Task: estimate the rVV10 result for AgSeO3 (space group P21/m) (remark: without LO-TO splitting).
Answer: top optical phonon 787 cm⁻¹

Q: What does SevenNet-l3i5 (machine-learned potential) give for InSnBi (space group P3m1) (remark: without LO-TO splitting)?
A: The top optical phonon is 77 cm⁻¹.

Q: What does DFT-PBEsol give for Ta2Mo3 (space group R-3m) (remark: without LO-TO splitting)?
A: The top optical phonon is 242 cm⁻¹.

Q: What does MACE-MPA-0 (machine-learned potential) give for Ti2RuNi2Al5 (space group P4/mmm) (remark: without LO-TO splitting)?
A: The top optical phonon is 353 cm⁻¹.

Q: What does EAM (force field) give for FePtCu2 (space group I-4m2) (remark: without LO-TO splitting)?
A: The top optical phonon is 271 cm⁻¹.

Task: estimate the DFT-PBEsol result for Ta2AlC (space group R3m) (remark: without LO-TO splitting).
Answer: top optical phonon 679 cm⁻¹

Q: What does PET-OMat-S (machine-learned potential) give for CoPtCu (space group I4mm) (remark: without LO-TO splitting)?
A: The top optical phonon is 249 cm⁻¹.

Q: What does DFT-PBEsol give for MgHfAs2 (space group R3m) (remark: without LO-TO splitting)?
A: The top optical phonon is 235 cm⁻¹.

Task: estimate the PET-OMAD-S (machine-learned potential) result for Ta3Pt4 (space group I4/mmm) (remark: without LO-TO splitting).
Answer: top optical phonon 186 cm⁻¹

Task: estimate the DFT-PBEsol result for YCu4As2 (space group P42/mnm) (remark: without LO-TO splitting).
Answer: top optical phonon 247 cm⁻¹

Task: estimate the PET-OMat-S (machine-learned potential) result for V2AlN (space group P63/mmc) (remark: without LO-TO splitting).
Answer: top optical phonon 586 cm⁻¹

Q: What does DFT-PBEsol give for Nb3VGa2C2 (space group P3m1) (remark: without LO-TO splitting)?
A: The top optical phonon is 670 cm⁻¹.

Q: What does SevenNet-0+D3(BJ) (machine-learned potential) give for MgNd2TiO6 (space group P21/c) (remark: without LO-TO splitting)?
A: The top optical phonon is 686 cm⁻¹.

Task: estimate the DFT-PBEsol result for ordered Hf0.5Zr1.5Pd (space group P4mm) (remark: without LO-TO splitting).
Answer: top optical phonon 225 cm⁻¹

Q: What does PET-OMat-S (machine-learned potential) give for MgRhZn (space group I4/mmm) (remark: without LO-TO splitting)?
A: The top optical phonon is 250 cm⁻¹.

Task: estimate the SevenNet-l3i5 (machine-learned potential) result for Hf4Rh3Zn (space group I4/mmm) (remark: without LO-TO splitting).
Answer: top optical phonon 156 cm⁻¹